{"compound": "gallium orthovanadate", "space_group": "No. 63", "method": "MS1", "remark": "doubtful: it includes the strain energy of another functional's geometry", "E_f [eV atom⁻¹]": -2.17}
{"compound": "CrMo2O8", "space_group": "No. 164", "method": "rev-vdW-DF2", "calculated energy band gap [eV]": 0.00}